NdNiSi2 [Cmcm] was studied in r²SCAN, where its relative increase in electrical resistivity with temperature at room temperature equals 0.39 % per K, its resistivity ρ at T = 77 K equals 2.4 micro-ohm cm, its lowest 8 nm nanowire resistivity among the three axes at room temperature equals 30 micro-ohm cm, its current-weighted MFP at room temperature equals 7.7 nm, its transport relaxation time τtr (Drude model, 300 K) equals 11 fs and its electronic part of the thermal conductivity at room temperature derived from the electrical resistivity via the W–F law equals 36 W m-1 K-1.